Computed values

| Compound | System | Method | Remark | Log10 of the forward rate constant in s⁻¹ (200 °C) | Log10 of the forward rate constant in s⁻¹ (300 °C) | Log10 of the forward rate constant in s⁻¹ (400 °C) | Log10 of the backward rate constant in s⁻¹ (300 °C, per site at unit coverages) |
|---|---|---|---|---|---|---|---|
| elementary step Ru(cyclo[C(CH2CH2)CHCHCHCH])(ads) → Ru(ads) + cyclo[C(CH2CH2)CHCHCHCH](ads) on the Ru(10-11) surface | - | harmonic transition-state theory on rev-vdW-DF2 | this method missed its lab check on barriers; DFT didn't follow the whole path | -1.8 | 0.6 | 2.3 | -1.4 |
| *HCOOH → *COOH + *H on Mo(110) predosed with oxygen to 10.7 atoms nm⁻² | 1.12 nm² of surface per periodic cell | harmonic transition-state theory on rev-vdW-DF2 | this method missed its lab check on clean surfaces' barriers; the layer rearranges into a lower form than its reference; the layer has a lower arrangement that the search missed; the barrier may be far too high, as the path may not begin at the reactant's lowest pose; counts from the reactant's rearranged layer; the top may be too high, as its layer is in a higher form than the reactant's | 6.1 | 7.2 | 8.0 | 0.5 |